Calculated properties

Within r2SCAN meta-GGA, a Zn atom (bonded to 5 O; 2.25 Å from the defect) at interstitial H (charge +1; as a hydroxyl; nearest metals Zn at 2.2 Å, Ga at 2.3 Å, In at 2.4 Å, In at 2.6 Å and Zn at 2.7 Å) in a-InGaZnO$_{4}$ (remark: not checked against measurements; a learned potential made the glass; without the cell's charged background, about 0.2 eV higher per unit of positive charge; with the core hole its sign may differ) is found to have a Zn 1s binding energy shift in the initial-state approximation, relative to the Zn mean in the pristine film of 0.42 eV and a ΔE$_{B}$(Zn 1s, initial state) with respect to the same site in the defect-free cell of 0.45 eV.